DFT results

Crystal, Case, Functional, Remark, Result
gaseous GeCl2(NMe2), name: dichloro(dimethylamido)germanium, ωB97M-V//ωB97X-D3(BJ), spin-contaminated, N 2p contribution to the orbital from which the electron is removed in vertical ionisation 48 %; Cl 3p contribution to the orbital from which the electron is removed in vertical ionisation 13 %; Ge 4s contribution to the orbital from which the electron is removed in vertical ionisation 12 %; Ge 4p contribution to the orbital from which the electron is removed in vertical ionisation 12 %; H 1s contribution to the orbital from which the electron is removed in vertical ionisation 10 %
gaseous La(NMe2)3, name: tris(dimethylamido)lanthanum, ωB97M-V//ωB97X-D3(BJ), -, N 2p contribution to the orbital from which the electron is removed in vertical ionisation 74 %; H 1s contribution to the orbital from which the electron is removed in vertical ionisation 18 %; √⟨r²⟩ of the orbital emptied upon vertical ionization 2.1 Å
gaseous PCl2(NiPr2), name: dichloro(diisopropylamino)phosphine, ωB97M-V//ωB97X-D3(BJ), -, N 2p contribution to the orbital from which the electron is removed in vertical ionisation 63 %; C 2p contribution to the orbital from which the electron is removed in vertical ionisation 16 %; Cl 3p contribution to the orbital from which the electron is removed in vertical ionisation 12 %; √⟨r²⟩ of the orbital emptied upon vertical ionization 1.8 Å